First-principles data

Within PBE, the (100) surface of Au9HgSn2 (C2) (4.4 Å film) is found to have a surface formation energy of 0.6 J m-2.